First-principles data

With harmonic transition-state theory on optB88-vdW//rev-vdW-DF2, we obtain for the reaction CCHCHCHC* → CHCHCHC* + C* on Ir(111) precovered with 3.9 N per nm² (1.03 nm² cell) (remark: the same calculation in rev-vdW-DF2 missed its lab check on clean surfaces' barriers; the barrier may be too high, as the path starts above the reactants' lowest state; the saddle has no imaginary mode on a rigid slab; the layer rearranges into a higher form than its reference, and a lower one may exist) a log10 k_fwd (s⁻¹) at 200 °C of -6.6, a log10 k_fwd (s⁻¹) at 300 °C of -3.3, a log10 k_fwd (s⁻¹) at 400 °C of -0.9 and a log10 of the backward rate constant in site⁻¹ s⁻¹ at 300 °C and unit coverages of 9.0.
Calculations on the reaction Rh(acac)(cod)* → Rh(CH3C(O)CHC(CH2)O)(cod)* + H* on Rh(111) precovered with 11.4 Al per nm² (1.57 nm² cell, acac: acetylacetonate, cod: 1,5-cyclooctadiene) with harmonic transition-state theory on optB88-vdW//rev-vdW-DF2 (remark: the same calculation in rev-vdW-DF2 missed its lab check on clean surfaces' barriers; a bond is so stretched that an adsorbate may be little more than its pieces; the layer has a lower arrangement that the search missed; the surface itself rearranges; the search may have missed a lower arrangement of the layer; may be too fast, as any rise to the separated fragments isn't counted) yield a log10 k_fwd (s⁻¹) at 200 °C of -2.9, a log10 k_fwd (s⁻¹) at 300 °C of -0.2 and a log10 k_fwd (s⁻¹) at 400 °C of 1.8.
With harmonic transition-state theory on RPBE//rev-vdW-DF2, we obtain for the reaction Ru(hfac)2(CO)2* → Ru(CF3C(O)CC(CF3)O)(hfac)(CO)2* + H* on Ru(0001) precovered with 3.8 NH per nm² (1.59 nm² cell, hfac: hexafluoroacetylacetonate) (remark: may be too fast, as any rise to the separated fragments isn't counted; the reactant is unbound in this method, so this means little) a log10 k_fwd (s⁻¹) at 200 °C of -7.0, a log10 k_fwd (s⁻¹) at 300 °C of -3.6 and a log10 k_fwd (s⁻¹) at 400 °C of -1.2.
With harmonic transition-state theory on RPBE//rev-vdW-DF2, we obtain for CH3CH(CH3)OH* → CH3C(CH3)OH* + H* on Mo(110), 1.1 C6H5CH3 per nm² precoverage (simulation cell of 1.75 nm² in the surface plane) (remark: may be too fast, as any rise to the separated fragments isn't counted) a log10 k_fwd (s⁻¹) at 200 °C of 1.5, a log10 k_fwd (s⁻¹) at 300 °C of 3.4 and a log10 k_fwd (s⁻¹) at 400 °C of 4.7.